1. HfAl2O5 in non-crystalline form, one Ar atom: PBE0-D3(BJ) on r²SCAN+rVV10 geometries (remark: not checked against measurements; a learned potential made the glass; in some cells counted from a lower form of the glass, or the top is approximate, as no saddle converged, or one of the path's saddles is unconfirmed, so the barrier may be too low, or a lower path may be missing) barrier to diffusion (highest point of the easiest path through the glass, relative to the lowest site, median over 5 cells) 3.64 eV